r²SCAN run on Ag at the coincidence interface of Mo(110) with TiN(001), one solute atom per 0.84 nm², matched at 12:10 surface cells, rotated by 26.2°, TiN strained by -1.9% and -4.1% (remark: not checked against measurements; an idealized interface, with no sites tried inside the TiN; the fracture surfaces are metastable) finished: ΔE_seg (free surface) for a solute moving from a bulk Mo substitutional site onto the Mo fracture surface, negative if bound = -2.42 eV